DFT results

Compound; Symmetry; Case; Theory; Remark; Result; expt.
Ba2NbO6Pb; P4/mmm, tetragonal; -; GGA-PBE; -; electronic density of states near the Fermi level (within about 0.2 eV) 0.087 states/eV per atom; -
Rb2BrI; P4/mmm; on the lattice of Cs2BrI; GGA-PBE; without LO-TO splitting; ω_max(Γ) 76 cm⁻¹; -
O6SnTiZn2; R3, rhombohedral; -; GGA-PBEsol; -; "theoretical density 6.003 g/cm^3; average nearest-neighbour interatomic distance 1.961 Å; lattice parameter along the a axis 5.199 Å; avg. NN distance at the Zn site (6 neighbors) 2.141 Å"; -
As3Ga2In2P; Pm, monoclinic; -; MACE-MPA-0+D3(BJ) (machine-learned potential); -; V/N 25 Å^3/atom; -
O8Ti3Zr; Pm, monoclinic; -; HSE06; -; calculated band gap 4.3 eV; -
GaN; R-3m; -; GGA-PBEsol; -; "theoretical density 5.839 g/cm^3; average nearest-neighbour interatomic distance 1.746 Å; lattice parameter along the a axis 3.151 Å; length of lattice vector c 16.62 Å; avg. NN distance at the N site (4 neighbors) 1.866 Å"; GaN (zincblende, wurtzite): density = 6.1 g/cm³ (300 K)
Bi2MnTe4; R-3m, rhombohedral; -; rev-vdW-DF2; -; electron band mass 0.83 mₑ; -
AlCTaTi; P63mc, hexagonal; -; r²SCAN; -; electronic density of states near the Fermi level (within about 0.4 eV) 0.319 states/eV per atom; -